GdNO2Th (P3m1, #156) / r2SCAN+rVV10 / formation energy -3.16 eV/atom
BeCaLi2N2 (Pnnm, #58) / DFT (r2SCAN) / formation energy -0.85 eV/atom
As2AuCuSr2 (Pmma, #51) / r2SCAN+rVV10 / volume 23.2 Å³/atom
sodium trichloromercurate (NaHgCl3) (I-4m2, #119) / r2SCAN+rVV10 / net magnetic moment 0.00 μB/atom